Bi₃AsSe₆, two-dimensional structure, uniaxial strain ε_xx = +4.8%, x ∥ shortest lattice vector; PET-MAD-S 1.6 (machine-learned potential); E_strained − E_unstrained 10.47 meV atom⁻¹; uniaxial membrane stress (negative in compression) 2.405 N/m
CdZn3S2Se2 (Cmm2), +1.6% biaxial strain in the (100) plane; Stillinger-Weber (force field); E_strained − E_unstrained 4.461 meV atom⁻¹; mean biaxial stress (tension positive) 1.978 GPa
ordered Zn₀.₅Hg₀.₅I₂ (P4̄m2), biaxially strained by +2.4% in the (001) plane, cell otherwise fixed; PET-OMat-S+D3(BJ) (machine-learned potential); E_strained − E_unstrained 5.121 meV atom⁻¹; mean biaxial stress (tension positive) 0.855 GPa
InB₃P₄ (P4̄3m), uniaxial [111] strain of +0.8%; GFN1-xTB (tight binding); E_strained − E_unstrained 0.418 meV atom⁻¹; uniaxial stress σ (positive in tension) 1.073 GPa
TiTaNbRu₃ (Pmm2), (001) biaxial strain, ε = -2.25%; PET-OMAD-S (machine-learned potential); E_strained − E_unstrained 8.712 meV atom⁻¹; mean biaxial stress (tension positive) -4.919 GPa
ordered Ba₀.₅Sr₀.₅ZrO₃ (Amm2), biaxially strained by +2% in the (001) plane, cell otherwise fixed; rigid-ion Morse (force field) (remark: doubtful); E_strained − E_unstrained 14.51 meV atom⁻¹; mean biaxial stress (tension positive) 7.561 GPa
AsAl₂BN₄ (Pm), biaxially strained by +1.5% in the (001) plane, cell otherwise fixed; PET-OMat-S (machine-learned potential); E_strained − E_unstrained 6.417 meV atom⁻¹; mean biaxial stress (tension positive) 6.786 GPa
HfTa₂NbC₄ (Cm), biaxially strained by -2.25% in the (001) plane, cell otherwise fixed; PET-MAD-S 1.6 (machine-learned potential); E_strained − E_unstrained 24.42 meV atom⁻¹; mean biaxial stress (tension positive) -16.09 GPa
Pb2WMoO8 (I-4), -1.5% biaxial strain in the (100) plane; DFT-PBE; E_strained − E_unstrained 1.973 meV atom⁻¹; mean biaxial stress (tension positive) -1.223 GPa
CuZnAs (F4̄3m), (001) biaxial strain, ε = -2%; PET-MAD-S 1.6 (machine-learned potential); E_strained − E_unstrained 2.164 meV atom⁻¹; mean biaxial stress (tension positive) -1.129 GPa
ordered Ba₀.₅Sr₀.₅TiO₃ (P4mm), uniaxial ε_[100] = +2.4%, ε_⊥ = 0; RPBE; E_strained − E_unstrained 5.415 meV atom⁻¹; uniaxial stress σ (positive in tension) 5.291 GPa
O1-NiO2 (P-3m1), +0.75% biaxial strain in the (0001) plane; DFT (LDA); E_strained − E_unstrained 1.438 meV atom⁻¹; mean biaxial stress (tension positive) 3.328 GPa
Si4CGe3 (Amm2), -1.6% uniaxial strain along [010]; PET-OMat-S (machine-learned potential); E_strained − E_unstrained 2.366 meV atom⁻¹; uniaxial stress σ (positive in tension) -2.370 GPa
CuAuSn (I4/mmm), (110) biaxial strain, ε = -4.5%; PET-MAD-S 1.6 (machine-learned potential); E_strained − E_unstrained 30.78 meV atom⁻¹; mean biaxial stress (tension positive) -5.699 GPa
MgCuP (Pnma), +4.5% [100]/[001] shear strain; DFT (r2SCAN); E_strained − E_unstrained 5.602 meV atom⁻¹; shearing stress 2.714 GPa
B27 TiSi, uniaxial [100] strain of -1.2%; PET-OMat-S (machine-learned potential); E_strained − E_unstrained 1.085 meV atom⁻¹; uniaxial stress σ (positive in tension) -1.953 GPa